DFT (PBEsol) predicts that Heusler TiPd2Sn (remark: doubtful: the cell is unstable against strain in DFT) has a C11 of 151.7 GPa, a C12 of 176.0 GPa and a C44 of 74.13 GPa.
SevenNet-0+D3(BJ) (machine-learned potential) predicts that LuZr2NbO8 [I-4, tetragonal] has a C11 of 311.6 GPa, a C12 of 103.0 GPa, a C13 of 84.98 GPa, a C33 of 282.3 GPa and a C44 of 29.43 GPa.